{"formula": "La3ZnCdSn2", "sg": "Imm2", "xc": "MACE-MPA-0 (machine-learned potential)", "remark": "doubtful: the cell and its end members may not have kept one structure", "ΔH_mix relative to La3Zn2Sn2 (Immm) and La3Cd2Sn2 (Immm) [meV per atom]": 0.280}